LDA gives cubic NiSiAs (F-43m) an E_f of -0.20 eV atom⁻¹.
PBE predicts that orthorhombic Y₂Sc₂Ga₃N₇ (Imm2) (remark: doubtful: it includes the strain energy of another functional's geometry) has an E_f of -0.94 eV atom⁻¹.
PBEsol predicts that In4PAs2Sb (Cmmm) has an E_f of -0.03 eV atom⁻¹.
LDA gives a 2D sheet of orthorhombic ordered Sn₀.₅Ge₀.₅Se (Pmc2₁) (1 layer) (remark: doubtful: it includes the strain energy of another functional's geometry) an E_f of -0.14 eV atom⁻¹.
PBE predicts that tetragonal Sr₂HfSnO₆ (I4/m) has an E_f of -2.77 eV atom⁻¹.
As measured, HfO2 (P21/c) has a formation enthalpy of -3.8457 eV/atom (monoclinic, 298 K). PBEsol predicts that monoclinic hafnia (P2₁/c) has an E_f of -3.63 eV atom⁻¹.
r2SCAN gives low-temperature LaIr₂Si₂ (remark: doubtful: it includes the strain energy of another functional's geometry) an E_f of -1.14 eV atom⁻¹.
LDA predicts that a 2D sheet of monoclinic MoSeTe (Cm) (1 layer) (remark: doubtful: it includes the strain energy of another functional's geometry) has an E_f of -0.42 eV atom⁻¹.